Calculated properties

crystal & symmetry & case & method & remark & result \\
\hline
A15 Nb$_{3}$Pt & Pm$\bar{3}$n, cubic & tantalum substituting for niobium (TaNb), 1 out of 24 & r2SCAN meta-GGA & doubtful & average DOS within approximately ±0.4 eV of the Fermi level 0.978 states/eV per atom \\
Cu$_{3}$Se$_{2}$ & P$\bar{4}$2$_{1}$m, tetragonal & phosphorus substituting for selenium (PSe), x_P = 25% & GGA-PBEsol & doubtful: the average over energy may be far from the value at the Fermi level itself, and can even change the other way & average DOS within approximately ±0.4 eV of the Fermi level 0.523 states/eV per atom \\
Sn$_{2}$PbSi & P2$_{1}$/m, monoclinic & gallium substituting for lead (GaPb), 1 out of 8 & DFT-LDA & - & average DOS within approximately ±0.4 eV of the Fermi level 0.194 states/eV per atom \\
V$_{6}$Ni$_{16}$Si$_{7}$ & Fm$\bar{3}$m, cubic & - & GGA-PBE & - & average DOS within approximately ±0.4 eV of the Fermi level 0.931 states/eV per atom; degree of spin polarisation around E$_{F}$ 19.47 %; highest spin moment of any atom 0.902 μ_B \\
SiGe & Iba2, orthorhombic & - & GFN1-xTB (tight binding) & - & average DOS within approximately ±0.4 eV of the Fermi level 0.152 states/eV per atom; enthalpy of mixing ΔH$_{mix}$ with respect to pure Ia$\bar{3}$ silicon and Ia$\bar{3}$ germanium -70.34 meV per atom \\
HgBa2CuO4 & P4/mmm & neutral O vacancy (6-fold site), 32-atom cell & GGA-PBEsol & - & average DOS within approximately ±0.4 eV of the Fermi level 0.158 states/eV per atom \\
rock-salt InN & Fm-3m & - & r2SCAN meta-GGA & doubtful: the average over energy may be far from the value at the Fermi level itself, and can even change the other way & average DOS within approximately ±0.4 eV of the Fermi level 0.008 states/eV per atom \\
GaAl & R-3m & - & DFT-LDA & doubtful & average DOS within approximately ±0.4 eV of the Fermi level 0.366 states/eV per atom \\
WTi$_{4}$C$_{5}$ & R$\bar{3}$m, rhombohedral & phosphorus substituting for carbon (PC) (site 2 of 3), x_P = 6.67% & PW91 & - & average DOS within approximately ±0.4 eV of the Fermi level 0.283 states/eV per atom \\
TaWMo$_{5}$P$_{7}$ & P3m1, trigonal & neutral tantalum-on-phosphorus antisite (TaP) (site 3 of 7), calculated in a cell of 42 atoms & GGA-PBE & - & average DOS within approximately ±0.4 eV of the Fermi level 0.439 states/eV per atom \\
PdNiGeSi & Pmc21 & Cu substituting for Ni, 1 in 8 & GGA-PBEsol & - & average DOS within approximately ±0.4 eV of the Fermi level 0.295 states/eV per atom \\
ZrRuSi & P$\bar{6}$2m, hexagonal & - & GGA-PBEsol & doubtful & average DOS within approximately ±0.4 eV of the Fermi level 0.473 states/eV per atom \\
LiMg$_{2}$Ga & Fm$\bar{3}$m, cubic & - & DFT-LDA & - & average DOS within approximately ±0.4 eV of the Fermi level 0.271 states/eV per atom \\
gray antimony (Sb) & - & neutral carbon at an interstitial site (C$_\text{i}$), calculated in a cell of 32 atoms & GGA-PBEsol & - & average DOS within approximately ±0.4 eV of the Fermi level 0.356 states/eV per atom \\
Nb$_{2}$VN$_{3}$ & P$\bar{6}$m2, hexagonal & - & TPSS & - & average DOS within approximately ±0.4 eV of the Fermi level 0.188 states/eV per atom \\
BiMoN3 & - & sheet & DFT-LDA & - & average DOS within approximately ±0.4 eV of the Fermi level 0.173 states/eV per atom \\
BiRuO$_{3}$ & R3c, rhombohedral & - & PW91 & doubtful & average DOS within approximately ±0.4 eV of the Fermi level 0.634 states/eV per atom \\
Mg$_{3}$Al$_{4}$ & C2/m, monoclinic & - & optB86b-vdW & - & average DOS within approximately ±0.4 eV of the Fermi level 0.389 states/eV per atom \\
ZrPt3Si4 & Pm & neutral Pt-on-Si antisite (site 4 of 4), 32-atom cell & GGA-PBE & - & average DOS within approximately ±0.4 eV of the Fermi level 0.436 states/eV per atom \\
Ru$_{3}$IrO$_{8}$ & P2/m, monoclinic & - & revPBE & - & average DOS within approximately ±0.4 eV of the Fermi level 0.544 states/eV per atom \\
NbSF2 & P4/mmm & - & GGA-PBEsol & - & average DOS within approximately ±0.4 eV of the Fermi level 0.460 states/eV per atom \\
TiHfCN & R3m, rhombohedral & neutral titanium vacancy (VTi), calculated in a cell of 28 atoms & LAK & - & average DOS within approximately ±0.4 eV of the Fermi level 0.185 states/eV per atom \\
MoWSi4 & Cmmm & neutral Mo vacancy, 36-atom cell & r2SCAN+rVV10 & - & average DOS within approximately ±0.4 eV of the Fermi level 0.104 states/eV per atom \\
tantalum disulfide (TaS$_{2}$) & - & 2D sheet & PBE+SOC & doubtful & average DOS within approximately ±0.4 eV of the Fermi level 0.585 states/eV per atom \\